DFT results

DFT (r2SCAN) predicts that monoclinic PdSO4 in C2/c (absolute temperature 300 K) has a median group speed of heat-carrying modes in the direction of best heat conduction of 2.3 km/s and a median phonon lifetime (heat-carrying modes, κ_max direction) of 17 ps.
DFT (r2SCAN) gives Sc2Se2S in Immm (at 300 K) a median speed of heat-carrying phonons along the lowest-κ direction of 2.0 km/s and a median relaxation time of heat-carrying phonons along the lowest-κ direction of 31 ps.
DFT (r2SCAN) gives orthorhombic CrBON in Pmc2_1 (absolute temperature 300 K) a median group speed of heat-carrying modes in the direction of best heat conduction of 3.8 km/s and a median phonon lifetime (heat-carrying modes, κ_max direction) of 4.7 ps.
r2SCAN+U predicts that ramsdellite MnO2 in Pnma (absolute temperature 600 K) has a median speed of heat-carrying phonons along the lowest-κ direction of 2.8 km/s and a median relaxation time of heat-carrying phonons along the lowest-κ direction of 12 ps.
r2SCAN+U predicts that monoclinic BaMn(AsO4)2 in C2/m (absolute temperature 300 K) has a median group speed of heat-carrying modes in the direction of best heat conduction of 2.3 km/s and a median phonon lifetime (heat-carrying modes, κ_max direction) of 1.1 ps.
r2SCAN+rVV10 predicts that CdI2-type MgI2 in P-3m1 (at 300 K) has a median speed of heat-carrying phonons along the lowest-κ direction of 1.2 km/s and a median relaxation time of heat-carrying phonons along the lowest-κ direction of 25 ps.
r2SCAN+rVV10 predicts that rhombohedral CrP2S6 in R3 (absolute temperature 300 K) has a median group speed of heat-carrying modes in the direction of best heat conduction of 2.5 km/s and a median phonon lifetime (heat-carrying modes, κ_max direction) of 14 ps.
DFT (r2SCAN) predicts that Mg3(BO3)F3 in P63/m (at 300 K) has a median speed of heat-carrying phonons along the lowest-κ direction of 3.1 km/s and a median relaxation time of heat-carrying phonons along the lowest-κ direction of 9.2 ps.